First-principles data

| formula | case | method | remark | result |
|---|---|---|---|---|
| bare rutile GeO2(110) | ordered monolayer of the amine C18H39N (R-NH2 → RNH2*, R = octadecyl) | rev-vdW-DF2 | not checked against measurements; sensitive to the slab's thickness; a small difference, which magnifies errors | energy change per molecule added on taking the packing density from 2.80 to 3.74 per nm² (negative if energy is released) -2.2 eV |
| bare rutile TiO2(110) | ordered monolayer of the sulfonic acid C8H18O3S (R-SO3H → RSO3* + H*, R = octyl, H* on a surface anion) | optB88-vdW on rev-vdW-DF2 geometries | not checked against measurements; sensitive to the slab's thickness; a small difference, which magnifies errors; at one density or more, not every molecule is bonded to the surface; at one density or more, protons moved, so the layer isn't quite the equation's product | energy change per molecule added on taking the packing density from 3.49 to 5.23 per nm² (negative if energy is released) -1.7 eV |
| clean Co(0001) | ordered monolayer of the alcohol C10H5F17O (R-OH → RO* + ½ H2, R = 1H,1H,2H,2H-perfluorodecyl) | BEEF-vdW on rev-vdW-DF2 geometries | not checked against measurements; a small difference, which magnifies errors | energy change per molecule added on taking the packing density from 2.72 to 3.17 per nm² (negative if energy is released) -1.1 eV; energy change per molecule added on taking the packing density from 3.17 to 3.81 per nm² (negative if energy is released) -1.5 eV |
| clean Pd(111) | ordered monolayer of the amine C12H27N (R-NH2 → RNH2*, R = dodecyl) | optB88-vdW on rev-vdW-DF2 geometries | not checked against measurements; r2SCAN+rVV10's magnetism here may be an artefact; a small difference, which magnifies errors | energy change per molecule added on taking the packing density from 3.81 to 4.36 per nm² (negative if energy is released) -1.3 eV; energy change per molecule added on taking the packing density from 4.36 to 5.09 per nm² (negative if energy is released) -1.5 eV |